Computed values

monoclinic Al1 In3 Sc1 Te6 Y1 in C2, no. 5 (C2-type order, 40% pairs of dissimilar atoms) was studied in PET-OMat-S (machine-learned potential), where its V/N equals 31.8 Å3/atom.

Within OFR2, trigonal Cu2 Sb2 Th1 in P-3m1, no. 164 (ε_biax = +0.75% in the (0001) plane) is found to have a V/N of 23.2 Å3/atom.

B20 CrGe in P2_13, no. 198 (ε_[111] = +0.75%, uniaxial) was studied in GGA-PBEsol, where its V/N equals 13.0 Å3/atom.

trigonal As2 In3 Sb1 in P31m, no. 157 was studied in PET-OMat-S+D3(BJ) (machine-learned potential), where its V/N equals 30.7 Å3/atom.

tetragonal Al4 Rh1 Sc1 Sn1 in P4/mmm, no. 123 (ε_biax = -0.5% in the (100) plane) was studied in GGA-PBEsol, where its calculated band-gap energy equals 0.00 eV.

orthorhombic Ag1 Cu1 La2 O8 Sr2 in Amm2, no. 38 was studied in GGA-PBEsol, where its V/N equals 13.6 Å3/atom.

Within GGA-PBEsol, tetragonal In3 N7 Sc4 in I4/mmm, no. 139 (pressurized to 12 GPa) (remark: doubtful: the gap is so narrow that the bands may be inverted) is found to have a m_e* of 0.26 m_e.

Within HSE12s, monoclinic ordered Sr1.5Ca1.5Ge5 in C2, no. 5 is found to have a calculated band-gap energy of 0.00 eV.

Within HSE, tetragonal Ga2 Gd1 Sb1 in P4/mmm, no. 123 is found to have a calculated band-gap energy of 0.00 eV.

Within r²SCAN+D3(BJ), trigonal ordered Ta0.5Nb0.5S2 in P-3m1, no. 164 (ε_biax = -2% in the (0001) plane) is found to have an electronic density of states near the Fermi level (within about 0.4 eV) of 0.625 states/eV per atom, an E_strain of 13.35 meV atom⁻¹ and a mean in-plane stress σ_∥ (positive = tensile) of -5.857 GPa.

rhombohedral B6 Bi1 in R-3m, no. 166 was studied in GGA-PBEsol, where its bulk modulus B_0 equals 153 GPa.

orthorhombic Ca1 Cu1 La1 S3 in Cmcm, no. 63 was studied in r²SCAN, where its V/N equals 22.5 Å3/atom.

Within LDA+SOC, hexagonal Ni3 Sb1 in P6_3/mmc, no. 194 (pressurized to 10 GPa) is found to have an electronic density of states near the Fermi level (within about 0.2 eV) of 0.718 states/eV per atom.

tetragonal Cu9 Ge1 In2 in P4/mmm, no. 123 (ε_biax = +1% in the (110) plane) was studied in r²SCAN, where its electronic density of states near the Fermi level (within about 0.4 eV) equals 0.295 states/eV per atom, its E_strain equals 1.844 meV atom⁻¹ and its mean in-plane stress σ_∥ (positive = tensile) equals 2.188 GPa.

hexagonal Al1 Au2 Zr1 in P6_3/mmc, no. 194 was studied in EAM (force field), where its polycrystalline shear modulus in the Voigt-Reuss-Hill approximation equals 13.75 GPa, its Young's modulus (Voigt–Reuss–Hill average) equals 39.37 GPa, its C11 equals 105.3 GPa, its C12 equals 92.57 GPa, its C13 equals 76.65 GPa and its C33 equals 172.1 GPa.

trigonal S2 Se2 Sn1 Ta1 in P-3m1, no. 164 was studied in rVV10, where its heat of formation equals -0.60 eV/atom.

Within HSE, BaSrMg2Si2 in P4mm (-2.4% uniaxial strain along [100]) is found to have a calculated band-gap energy of 0.00 eV.

Within GGA-PBEsol, tetragonal Ca1 Mn1 O2 in P4/mmm, no. 123 (↑↑↓↓) is found to have an electronic density of states near the Fermi level (within about 0.4 eV) of 0.251 states/eV per atom, a maximum spin magnetic moment on a single atom of 3.001 Bohr magnetons and an energy difference ΔE with respect to the FM-initialised solution of -35.64 meV per Mn atom.

Within LDA, cubic Ca1 F6 Ti1 in Fm-3m, no. 225 (+2% (001) biaxial strain, out-of-plane dimension fixed) is found to have a calculated minimum vertical band gap of 4.743 eV.

Within HSE, Ca6Ga2O in Fm-3m (remark: without LO-TO splitting) is found to have a highest-frequency Γ mode without LO–TO splitting of 308 cm^-1.

Within r²SCAN, orthorhombic Al1 Co3 Mo2 in Cmmm, no. 65 (pressurized to 6 GPa) is found to have an electronic density of states near the Fermi level (within about 0.2 eV) of 0.674 states/eV per atom.

Within MACE-MPA-0 (machine-learned potential), Ru7GeSi6 in P4/mmm is found to have a bulk modulus B_0 of 301 GPa.

rhombohedral Co2 Fe2 In1 in R-3m, no. 166 was studied in LDA, where its lowest q = 0 optical phonon frequency ν_opt (minus sign if imaginary) equals 180.5 cm^-1.

Within PET-OMat-S (machine-learned potential), tetragonal Nb1 Ni2 Si4 Zr1 in P4mm, no. 99 is found to have a heat of formation of -0.62 eV/atom.

orthorhombic Fe7 Pt1 in Pmmm, no. 47 was studied in MACE-MPA-0 (machine-learned potential), where its V/N equals 12.5 Å3/atom.

HgZn4S5 in I-4 was studied in Stillinger-Weber (force field), where its lowest q = 0 optical phonon frequency ν_opt (minus sign if imaginary) equals 90.90 cm^-1.

monoclinic C1 La1 Mn2 Si2 Y1 in Cm, no. 8 was studied in HSE, where its heat of formation equals -0.09 eV/atom.

Within r²SCAN, tetragonal Pd2 Pt1 Tl1 in P4/mmm, no. 123 (ε_biax = +0.8% in the (001) plane) is found to have a V/N of 16.8 Å3/atom.

SnPb5S2Se4 in C2/m was studied in PET-MAD-S 1.6 (machine-learned potential), where its V/N equals 28.3 Å3/atom.

tetragonal H9 In5 in I4mm, no. 107 was studied in rev-vdW-DF2, where its V/N equals 16.6 Å3/atom.

Within HSE, A-Ce2O3 (remark: doubtful: the run may have ended in a false, metastable or unconverged electronic or spin state) is found to have a maximum spin magnetic moment on a single atom of 0.964 Bohr magnetons.

SnSTe in P2/m was studied in r²SCAN+rVV10, where its electronic density of states near the Fermi level (within about 0.2 eV) equals 0.155 states/eV per atom, its polycrystalline shear modulus in the Voigt-Reuss-Hill approximation equals 14.49 GPa, its Young's modulus (Voigt–Reuss–Hill average) equals 37.38 GPa and its ν_H equals 0.290.